trigonal SnMoSe$_{3}$Te (P3m1) | LDA | density of states within about 0.2 eV of the Fermi level 0.315 states/eV per atom
Ag5CdSn2 (Pmm2) | optB88-vdW | density of states within about 0.2 eV of the Fermi level 0.254 states/eV per atom
hexagonal AlCu (P$\bar{6}$m2), biaxially strained by +0.8% in the (0001) plane | PBEsol+D3(BJ)-ATM | density of states within about 0.2 eV of the Fermi level 0.237 states/eV per atom | energy relative to the unstrained cell 1.167 meV/atom | mean in-plane stress, positive in tension 1.749 GPa
orthorhombic CsTiSSe (Pmm2) | LDA | density of states within about 0.2 eV of the Fermi level 0.815 states/eV per atom | mean Fermi velocity 1.445 10⁵ m/s | spin polarisation near the Fermi level 60.93 % | largest spin moment on one atom 0.614 μB
Li2PbNAs (P4/mmm), +0.5% biaxial strain in the (001) plane | WC | density of states within about 0.2 eV of the Fermi level 0.586 states/eV per atom
Sn (Ia-3) | LAK | density of states within about 0.2 eV of the Fermi level 0.209 states/eV per atom
rhombohedral Hf$_{2}$Ta$_{3}$C$_{5}$ (R$\bar{3}$m) | r2SCAN+rVV10 | density of states within about 0.2 eV of the Fermi level 0.255 states/eV per atom
rhombohedral Ru$_{6}$GeAs (R$\bar{3}$m) | PBE | density of states within about 0.2 eV of the Fermi level 1.166 states/eV per atom
tetragonal AgCuAu$_{2}$ (P4/mmm) | PBE | density of states within about 0.2 eV of the Fermi level 0.290 states/eV per atom | mean Fermi velocity 10.67 10⁵ m/s
cubic Mg$_{3}$Sn (Pm$\bar{3}$m) | LDA | density of states within about 0.2 eV of the Fermi level 0.386 states/eV per atom | mean Fermi velocity 9.777 10⁵ m/s | shear modulus (Hill average) 29.61 GPa | Young's modulus (Hill average) 74.72 GPa | elastic constant C11 95.25 GPa | elastic constant C12 30.78 GPa
orthorhombic TiNbO$_{4}$ (Cmmm), +1.12% shear deformation between [010] and [001] | r²SCAN | density of states within about 0.2 eV of the Fermi level 0.583 states/eV per atom
hexagonal ZrNbC$_{2}$ (P$\bar{6}$m2) | r²SCAN | density of states within about 0.2 eV of the Fermi level 0.590 states/eV per atom | mean Fermi velocity 3.230 10⁵ m/s